In5GaAs6 [Cm, monoclinic], under biaxial strain of +1.2% in the (001) plane by r²SCAN -> strain-induced change in total energy 2.918 meV per atom, average in-plane stress (tensile positive) 1.430 GPa
KNaTiO3 [C2/c, monoclinic] by PBE (remark: doubtful) -> harmonic average of the effective mass of holes over crystal directions 2.629 m_0